DFT results

Formula	Case	Functional	E_vac − EF [eV]
titanium(III) oxide chloride	freestanding sheet, with the lattice vectors of VOCl	DFT (PBEsol)	5.2
tungsten(IV) selenide	freestanding sheet, +2.4% in-plane biaxial strain	DFT (PBE)	5.1